optB88-vdW on rev-vdW-DF2 geometries gives an ordered monolayer of the amine C10H6F17N (R-NH2 → RNH2*, R = 1H,1H,2H,2H-perfluorodecyl) on bare monoclinic ZrO2(001) (remark: not checked against measurements; the surface may rebuild to a lower form; a small difference, which magnifies errors; at one density or more, includes a rearrangement of the surface) a ΔE per added molecule (1.86 → 2.48 molecules/nm², ΔE < 0 favorable) of -2.8 eV and a ΔE per added molecule (2.48 → 3.73 molecules/nm², ΔE < 0 favorable) of -2.5 eV.